Computed values

* In(001) on Pt$_3$Si(110), lattice match 3: r2SCAN+rVV10 work of interfacial separation 2.45 J/m2, shortest nearest-neighbour distance across the interface 2.61 Å, ΔΦ (In relative to Pt$_3$Si) -1.37 eV